Computed values

AlF surface species on a NiAl(100) slab with aluminum termination / detailed balance with unit sticking on rev-vdW-DF2 (remark: this method missed its lab check on binding energies) / log10 of the desorption rate constant in s⁻¹ (200 °C): -9.4 / log10 of the desorption rate constant in s⁻¹ (300 °C): -5.1 / log10 of the desorption rate constant in s⁻¹ (400 °C): -2.0